Calculated properties

MS2 run on MnCo₃Al₂Ga₂ (P4mm), superlattice with a 2 + 2 repeat finished: magnetic moment per atom = 0.37 μB per atom